* LuInTa2O8 in P2: hybrid DFT (HSE06) (remark: doubtful: it includes the strain energy of another functional's geometry) ΔE_mix vs. P2/c InTaO4 and P2/c LuTaO4 5.163 meV/atom